Within GGA-PBE, LaYGa2O6 (space group R32) is found to have a mean electron effective mass of 0.49 electron masses. Within LDA, ZrSeTe (space group P6_3mc) is found to have a volume of 26.3 Å³ per atom.